Computed values

| formula | symmetry | case | theory | remark | result |
|---|---|---|---|---|---|
| Ca3Cu2O5 | Immm | F(O) (site 3 of 3), x_F = 10% | PBEsol | doubtful: the average over energy may be far from the value at the Fermi level itself, and can even change the other way | DOS near EF (about ±0.4 eV) 0.181 states/eV per atom |
| LuCuPbSe3 | Cmcm | - | r2SCAN | - | lattice parameter a 4.015 Å; lattice constant b 13.50 Å; unit-cell edge length c 10.42 Å |
| BaIrPtGa2 | P4/nmm | Pt(Ir)^{×}, 30 atoms/cell | PBEsol | - | DOS near EF (about ±0.4 eV) 0.443 states/eV per atom |
| Sr2CuGaO3S(100) | P4/nmm | thickness t = 9.6 Å | PBEsol | - | ionization potential (IP) 3.22 eV |
| Na2TlAs | P21/m | Na(Tl)^{×}, 32 atoms/cell | evGW@r2SCAN | - | calculated widest gap in the density of states around EF 0.679 eV; calculated ε(lowest unoccupied) − ε(highest occupied) 0.679 eV |
| YRuCu | C2/m | Ca(Y), substituted fraction x = 1/12 | PBEsol | - | ΔE_sub 0.70 eV |
| ordered InAs0.25Sb0.75 | P-1 | - | r2SCAN | - | DOS near EF (about ±0.4 eV) 0.527 states/eV per atom |
| Nb2Sn3S7Se3 | Cm | - | r2SCAN+D3(BJ) | doubtful: the gap is so narrow that the bands may be crossed or inverted | calculated E_gap 0.09 eV |
| SrTiVO5 | C2/c | Va(O)^{×} (site 3 of 3), 32 atoms/cell | HSE06 | - | DOS near EF (about ±0.4 eV) 0.001 states/eV per atom; net spin magnetic moment per cell 6 Bohr magnetons |
| SnWO5 | C2 | Al(Sn), substituted fraction x = 1/4 | DD-PBE0 | doubtful | calculated widest gap in the density of states around EF 1.939 eV |
| aluminium vanadate (AlVO4) | C2/m | Ge(V), substituted fraction x = 1/6 | HSE06 | doubtful: it includes the strain energy of another functional's geometry | ΔE_sub 4.96 eV |
| Ca3RhIn3Ge2 | P-62m | - | MACE-MPA-0 (machine-learned potential) | - | volume per atom 23.2 A^3/atom |
| Ba3Al2GeSi | Imm2 | (100) surface, 10.7 Å film | HISS | doubtful: it includes the strain energy of another functional's geometry | surface formation energy 0.86 J/m2 |
| Pb5Sn2Se2Te5 | Cm | Li(Pb) (site 2 of 5), substituted fraction x = 1/15 | PBEsol | - | ΔE_sub -0.47 eV |
| TaRu2Ge | - | (100) film, about 8 Å thick (on the ordered crystal's own axes), with Os for the outermost Ru | optB88-vdW | - | work function 4.61 eV |
| LaRhPdSi2 | I-4m2 | (100) surface, 8.3 Å film | SevenNet-l3i5 (machine-learned potential) | - | surface formation energy 1.03 J/m2 |
| LaYPd2In4(010) | Amm2 | thickness t = 6.8 Å | PBEsol | - | work function 3.89 eV |
| Mo2CrRuN4 | P3m1 | Cr(Mo)^{×} (site 2 of 2), 32-atom cell, μi = μi(pure element) | r2SCAN | - | defect formation enthalpy ΔHf 0.25 eV |
| ordered K1.5Na0.5PO3F | P-3m1 | v(F)^{×}, 42-atom cell, μi = μi(pure element) | LDA | doubtful: it includes the strain energy of another functional's geometry | defect formation enthalpy ΔHf 5.67 eV |
| HfScZnAl3 | R3m | - | LDA (VWN) | - | calculated E_gap 0.00 eV |
| Ta5VCrGa | Pmm2 | - | r2SCAN | doubtful | density ρ 13.51 g/cc; average nearest-neighbour interatomic distance 2.585 Å; lattice parameter a 5.113 Å; lattice constant b 5.125 Å; unit-cell edge length c 5.054 Å; mean interatomic distance between vanadium and its 14 nearest neighbouring atoms 2.963 Å |
| La3Bi2S | P-3m1 | (11-20) surface, 6.7 Å film | HSE06 | - | work function 3.27 eV |
| BaPtGaSnGe | Aem2 | - | HSE06 | - | ΔEf -0.73 eV/atom |
| NbMoO4 | I-4m2 | (100) surface, 6.0 Å film | PBEsol+DMFT | - | maximum PM-phase persistent d-shell moment 1.004 Bohr magnetons; largest unscreened (instantaneous) d-shell local moment 1.897 Bohr magnetons; QP mass enhancement 1.953 |